Computed values

At the r2SCAN level, a vacant O site with F introduced at the defect near the boundary between Si₄O₅N₂ and (001)-oriented Si (at a depth of 0.6 Å in amorphous Si₄O₅N₂ from interface 1) (remark: one site in one model; not checked against measurements) shows a binding energy of F relative to an interstitial F 4.7 Å into the amorphous Si₄O₅N₂, EF at the valence-band maximum of Si (positive = bound) of 2.55 eV, an Eb (>0 bound) vs. interstitial F at 4.7 Å in a-Si₄O₅N₂, EF at Si mid-gap of 2.05 eV and an Eb (>0 bound) vs. interstitial F at 4.7 Å in a-Si₄O₅N₂, EF = E_CBM(Si) of 2.05 eV.